Calculated properties

Compound, Space group, Theory, Remark, Formation energy [eV per atom], experiment
Co5Ni4Ag3, #8, r²SCAN, doubtful: it relaxed to a cell whose proportions differ from the given one's by over 8%, 0.2, -
TiSn2S2TeSe3, #8, PET-OMat-S (machine-learned potential), doubtful: it includes the strain energy of another functional's geometry, -0.5, -
Zr2RuZn, #123, r²SCAN, -, -0.5, -
ZrCoNiSn, #216, PBEsol, -, -0.5, -
Sc2Sb, #129, HSE06, doubtful: it includes the strain energy of another functional's geometry, -0.9, -
InGa4N4Sb, #44, WC, doubtful: it includes the strain energy of another functional's geometry, -0.3, -
TaPtSi, #62, PBEsol, -, -0.8, -
montroydite (mercury(II) oxide), #62, PBEsol+D3(BJ), doubtful: it includes the strain energy of another functional's geometry, -0.4, "formation enthalpy -90.83 kJ/mol (yellow, orthorhombic, 298 K)"